First-principles data

## clean Ru(0001), triisobutylaluminium adsorbed on a full inhibitor layer of butanethiol (bound by BuSH → C4H9S* + ½ H2; 5.7 per nm²), in-plane cell area 1.57 nm², pressure of the gas 10 Pa
transition-state theory on optB88-vdW//r²SCAN+rVV10 results
remark: not checked against measurements; with estimated vibrations
log10(equilibrium coverage) of the molecularly adsorbed species at 250 °C, as a fraction of sites and with reactions neglected: -6.9

## amorphous Si3N4 with 4.3 NH2 and 4.3 NH per nm², carrying the product of N-H* + Ru(EtCp)(NC4H4) → N-Ru(EtCp)* + pyrrole, H2 adsorbed, in-plane cell area 1.16 nm², pressure of the gas 10 Pa
transition-state theory on HSE06-D3(BJ)//r²SCAN+rVV10 results
remark: not checked against measurements; one patch of a glass that a learned potential made; the precursor's own reaction is doubtful; the slab has a lower form
log10(equilibrium coverage) of the molecularly adsorbed species at 250 °C, as a fraction of sites and with reactions neglected: -7.4

## bare cubic TaN(100), distorted, dicarbonyl(cyclopentadienyl)(ethyl)ruthenium adsorbed, 1.54 nm² cell, gas at 10 Pa
transition-state theory on rev-vdW-DF2//r²SCAN+rVV10 results
remark: not checked against measurements; a structure isn't fully relaxed; its electronic state is in doubt; the ideal slab's distortion is peculiar to this cell
log10(equilibrium coverage) of the molecularly adsorbed species at 250 °C, as a fraction of sites and with reactions neglected: 0.0

## clean W(110), MoF6 adsorbed on a full inhibitor layer of butanethiol (bound by BuSH → C4H9S* + ½ H2; 6.1 per nm²), in-plane cell area 1.48 nm², pressure of the gas 10 Pa
transition-state theory on optB88-vdW//r²SCAN+rVV10 results
remark: not checked against measurements; each molecule is taken to wait as the bound ion; the adsorbed precursor is ionized, so this holds only at about one per cell; with estimated vibrations
log10(equilibrium coverage) of the molecularly adsorbed species at 400 °C, as a fraction of sites and with reactions neglected: -0.7

## clean Pt(111), tricarbonyl(trimethylenemethane)ruthenium adsorbed on a full inhibitor layer of acetic acid (bound by AcOH → C2H3O2* + ½ H2; 7.2 per nm²), in-plane cell area 1.67 nm², pressure of the gas 10 Pa
transition-state theory on optB88-vdW//r²SCAN+rVV10 results
remark: not checked against measurements; with estimated vibrations
log10(equilibrium coverage) of the molecularly adsorbed species at 250 °C, as a fraction of sites and with reactions neglected: -10.2

## amorphous Al2O3 with 7.2 OH per nm², MoCl5 adsorbed on a full inhibitor layer of benzoic acid (bound by PhCOOH + OH* → C7H5O2* + H2O; 4.5 per nm²), 1.11 nm² cell, gas at 10 Pa
transition-state theory on rev-vdW-DF2//r²SCAN+rVV10 results
remark: not checked against measurements; one patch of a glass that a learned potential made; the slab has a lower form; with estimated vibrations
log10(equilibrium coverage) of the molecularly adsorbed species at 400 °C, as a fraction of sites and with reactions neglected: -9.9

## a-TiO<sub>2</sub> (4.1 OH/nm²) after the reaction O-H* + Mo(NMe2)4 → O-Mo(NMe2)3* + HNMe2, H2 adsorbed, in-plane cell area 1.46 nm², pressure of the gas 10 Pa
transition-state theory on optB88-vdW//r²SCAN+rVV10 results
remark: not checked against measurements; one patch of a glass that a learned potential made; the precursor's own reaction is doubtful
log10(equilibrium coverage) of the molecularly adsorbed species at 250 °C, as a fraction of sites and with reactions neglected: -7.4

## hydroxylated monoclinic ZrO2(-111), with 4.5 bridging OH per nm², carrying the product of Ru(chd)(CO)3 → Ru(chd)(CO)2* + CO, H2 adsorbed, in-plane cell area 1.33 nm², pressure of the gas 10 Pa
transition-state theory on r²SCAN+rVV10 results
remark: not checked against measurements
log10(equilibrium coverage) of the molecularly adsorbed species at 250 °C, as a fraction of sites and with reactions neglected: -7.7

## dimerized Si(100)-(2×1) slab bearing one OH per dimer along one side of the row and one H per dimer along the other, RuO4 adsorbed, in-plane cell area 1.18 nm², pressure of the gas 10 Pa
transition-state theory on HSE06-D3(BJ)//r²SCAN+rVV10 results
remark: not checked against measurements; a lower, reacted state exists; an electron probably moves on adsorption
log10(equilibrium coverage) of the molecularly adsorbed species at 250 °C, as a fraction of sites and with reactions neglected: -4.0

## bare TiN(100), Mo(CO)6 adsorbed on a full inhibitor layer of butyltrihydroxysilane (bound by Si(nBu)(OH)3 → SiC4H11O3* + ½ H2; 5.6 per nm²), 1.78 nm² cell, gas at 10 Pa
transition-state theory on r²SCAN+rVV10 results
remark: not checked against measurements; with estimated vibrations
log10(equilibrium coverage) of the molecularly adsorbed species at 250 °C, as a fraction of sites and with reactions neglected: -10.3

## clean Cu(111), triethylaluminium adsorbed on a full inhibitor layer of butanethiol (bound by BuSH → C4H9S* + ½ H2; 6.1 per nm²), in-plane cell area 1.48 nm², pressure of the gas 10 Pa
transition-state theory on optB88-vdW//r²SCAN+rVV10 results
remark: not checked against measurements; with estimated vibrations
log10(equilibrium coverage) of the molecularly adsorbed species at 250 °C, as a fraction of sites and with reactions neglected: -7.7

## non-crystalline HfO<sub>2</sub> with 6.7 surface OH groups per square nanometer, (cyclopentadienyl)tris(dimethylamido)zirconium adsorbed on a full inhibitor layer of butanethiol (bound by BuSH + OH* → C4H9S* + H2O; 3.3 per nm²), less one molecule per cell,, in-plane cell area 1.19 nm², pressure of the gas 10 Pa
transition-state theory on optB88-vdW//r²SCAN+rVV10 results
remark: not checked against measurements; one patch of a glass that a learned potential made; with estimated vibrations
log10(equilibrium coverage) of the molecularly adsorbed species at 250 °C, as a fraction of sites and with reactions neglected: -3.6

## non-crystalline SiO<sub>2</sub> with 4.1 surface OH groups per square nanometer, bis(ethylcyclopentadienyl)ruthenium adsorbed on a full inhibitor layer of benzoic acid (bound by PhCOOH + OH* → C7H5O2* + H2O; 3.4 per nm²), in-plane cell area 1.45 nm², pressure of the gas 10 Pa
transition-state theory on HSE06-D3(BJ)//r²SCAN+rVV10 results
remark: not checked against measurements; one patch of a glass that a learned potential made; the slab has a lower form; with estimated vibrations
log10(equilibrium coverage) of the molecularly adsorbed species at 250 °C, as a fraction of sites and with reactions neglected: -7.1

## amorphous Ta2O5 with 4.7 OH per nm², carrying the product of O-H* + Mo(C6H6)2 → O-Mo(C6H6)(C6H6·H)*, H2 adsorbed, 1.27 nm² cell, gas at 10 Pa
transition-state theory on ωB97M-V//r²SCAN+rVV10 results
remark: not checked against measurements; one patch of a glass that a learned potential made; the slab has a lower form
log10(equilibrium coverage) of the molecularly adsorbed species at 250 °C, as a fraction of sites and with reactions neglected: -7.3

## hydroxylated hexagonal La<sub>2</sub>O<sub>3</sub>(0001) (10.0 OH/nm²), bis(ethylcyclopentadienyl)ruthenium adsorbed on a full inhibitor layer of aniline (bound by aniline + OH* → C6H6N* + H2O; 3.3 per nm²), less one molecule per cell,, in-plane cell area 1.20 nm², pressure of the gas 10 Pa
transition-state theory on r²SCAN+rVV10 results
remark: not checked against measurements; the slab has a lower form; the surface has many forms, and lower ones may exist; with estimated vibrations
log10(equilibrium coverage) of the molecularly adsorbed species at 250 °C, as a fraction of sites and with reactions neglected: -6.1

## clean Mo(110), MoO2Cl2 adsorbed on a full inhibitor layer of butyltrihydroxysilane (bound by Si(nBu)(OH)3 → SiC4H11O3* + ½ H2; 5.2 per nm²), in-plane cell area 1.54 nm², pressure of the gas 10 Pa
transition-state theory on optB88-vdW//r²SCAN+rVV10 results
remark: not checked against measurements; the adsorbed precursor is ionized, so this holds only at about one per cell; the reference layer relaxed to a lower form; with estimated vibrations
log10(equilibrium coverage) of the molecularly adsorbed species at 400 °C, as a fraction of sites and with reactions neglected: -5.9

## Si0.5Ge0.5(100), with OH on each dimer's Si and H on its Ge, on alternate sides of the row, tricarbonyl(trimethylenemethane)ruthenium adsorbed, 1.22 nm² cell, gas at 10 Pa
transition-state theory on r²SCAN+rVV10 results
remark: not checked against measurements; one random arrangement of the alloy
log10(equilibrium coverage) of the molecularly adsorbed species at 250 °C, as a fraction of sites and with reactions neglected: -8.4

## hydroxylated wurtzite ZnO(0001), with 5.6 bridging OH per nm², HfCl4 adsorbed on a full inhibitor layer of (dimethylamino)trimethylsilane (bound by SiMe3(NMe2) + H* → SiC3H9* + C2H7N; 2.8 per nm²), 1.44 nm² cell, gas at 10 Pa
transition-state theory on rev-vdW-DF2//r²SCAN+rVV10 results
remark: not checked against measurements; it binds more strongly between the inhibitors; rates may be too high at low temperature; the polar slab has an unscreened field; with estimated vibrations
log10(equilibrium coverage) of the molecularly adsorbed species at 250 °C, as a fraction of sites and with reactions neglected: -10.7

## amorphous MoO3 with 4.1 OH per nm² (a model of molybdenum's native oxide), carrying the product of Ru(PhEt)(Et-chd) → Ru(PhEt)* + Et-chd, H2 adsorbed, 1.46 nm² cell, gas at 10 Pa
transition-state theory on optB88-vdW//r²SCAN+rVV10 results
remark: not checked against measurements; a structure isn't fully relaxed; includes a rearrangement of the surface; its electronic state is in doubt; one patch of a glass that a learned potential made; the precursor's own reaction is doubtful
log10(equilibrium coverage) of the molecularly adsorbed species at 250 °C, as a fraction of sites and with reactions neglected: -10.3

## disordered RuO<sub>2</sub> on Ru(0001) with an OH density of 3.8 nm⁻² (ruthenium native-oxide model), 3-hexyne adsorbed, in-plane cell area 1.57 nm², pressure of the gas 10 Pa
transition-state theory on optB88-vdW//r²SCAN+rVV10 results
remark: not checked against measurements; its electronic state is in doubt; one patch of a glass that a learned potential made
log10(equilibrium coverage) of the molecularly adsorbed species at 250 °C, as a fraction of sites and with reactions neglected: -3.5

## non-crystalline InGaZnO<sub>4</sub> with 6.9 surface OH groups per square nanometer, (cyclopentadienyl)tris(dimethylamido)hafnium adsorbed, in-plane cell area 1.16 nm², pressure of the gas 10 Pa
transition-state theory on rev-vdW-DF2//r²SCAN+rVV10 results
remark: not checked against measurements; one patch of a glass that a learned potential made; the slab has a lower form
log10(equilibrium coverage) of the molecularly adsorbed species at 250 °C, as a fraction of sites and with reactions neglected: -0.1

## (0001) surface of wurtzite CoO bearing 5.7 bridging OH groups per square nanometre, representing cobalt native oxide, bis(ethylcyclopentadienyl)ruthenium adsorbed on a full inhibitor layer of 3-hexyne (bound by hexyne + H* → C6H11*; 2.8 per nm²), in-plane cell area 1.40 nm², pressure of the gas 10 Pa
transition-state theory on rev-vdW-DF2//r²SCAN+rVV10 results
remark: not checked against measurements; this method nearly closes the oxide's gap; with estimated vibrations
log10(equilibrium coverage) of the molecularly adsorbed species at 250 °C, as a fraction of sites and with reactions neglected: -9.6